DFT results

r2SCAN gives VBeSi (P6₃/mmc, hexagonal) an incompressibility of 167 GPa.
r2SCAN+rVV10 gives LiAlGeN2 (P-3m1) an incompressibility of 66 GPa.
r2SCAN gives Gd₃ZrSbAs₃ (Pm-3m, cubic) an incompressibility of 81 GPa.
Experiment gives V2AlC (P63/mmc) a bulk modulus of 201 GPa (MAX phase). r2SCAN gives V₂AlC MAX phase an incompressibility of 186 GPa.